{"formula": "diffusion of the pair of substitutional Sb and a vacancy on Si sites along the (011) twin boundary in C54 TiSi2", "case": "with a the shortest axis and c the longest", "xc": "RPBE", "remark": "not checked against measurements", "segregation energy of the defect from the TiSi2 lattice interior (negative = trapped at the boundary) [eV]": -0.97}